{"formula": "RbLuHfO4", "sg": "P2/m, monoclinic", "xc": "HSEsol", "theoretical energy band gap [eV]": 5.21}